Crystal  System  Theory  Remark  +2/+1 CTL referenced to the 4H-SiC VBM [eV]  +2/+1 charge-transition level with respect to the 4H-SiC CBM, positive below it [eV]  (+2/+1) charge transition level above the VBM of amorphous SiO2 [eV]  Trap level (+2/+1) below EC of a-SiO2 [eV]  +1/0 CTL referenced to the 4H-SiC VBM [eV]  +1/0 charge-transition level with respect to the 4H-SiC CBM, positive below it [eV]
interstitial C atom close to the interface between SiO2 and 4H-SiC(1-100)  in amorphous SiO2, 5.7 Å from interface 1, coordinated by 1 O and 1 Si in charge state +2 and by 1 O and 2 Si in charge state -2  DFT-HSE06  one site in one model; a metastable level; includes a wider rearrangement of the stack; this method missed its lab check  0.45  2.69  2.75  4.73  0.39  2.75